First-principles data

## KYP2O7 in No. 14
DFT-r2SCAN results
potassium 3p occupation number per atom: 6.0
DOS-weighted average of E − E_VBM over occupied K 3p states: -11.28 eV
yttrium 4d occupation number per atom: 1.1
DOS-weighted average of E − E_VBM over occupied Y 4d states: -3.31 eV
phosphorus 3p occupation number per atom: 1.1
DOS-weighted average of E − E_VBM over occupied P 3p states: -4.91 eV

## Cu3Mn(PO4)4 in Pm
r²SCAN+U results
cell volume per atom: 12.6 Å³ per atom